Calculations on NiBe6 (R-3, rhombohedral) with DFT (r2SCAN) yield a K0 of 142 GPa. With r2SCAN+U+rVV10, we obtain for CuTeCl5 (P-1, triclinic) a K0 of 18 GPa. With r2SCAN+U, we obtain for Na2NiHfO4 (P2/m, monoclinic) a K0 of 116 GPa. Calculations on Pd2I3Br (C222_1, orthorhombic) with DFT (r2SCAN) yield a K0 of 9 GPa. With r2SCAN+rVV10, we obtain for Li2MgSe2 (P3m1, trigonal) a K0 of 35 GPa. With DFT (r2SCAN), we obtain for NdCu2BS4 (P3121) a K0 of 93 GPa. Calculations on Hf3Te2 (I4/mmm, tetragonal) with r2SCAN+rVV10 yield a K0 of 56 GPa. Calculations on Sc5ZrN4 (C2/m, monoclinic) with DFT (r2SCAN) yield a K0 of 150 GPa.